First-principles data

hybrid DFT (HSE06) run on Al₃CNi₉ [P4/mmm], lead at the aluminum position (site 1 of 2), 16.7% Pb (remark: doubtful: the average over energy may be far from the value at the Fermi level itself, and can even change the other way) finished: density of states within about 0.4 eV of the Fermi level = 0.363 states/eV per atom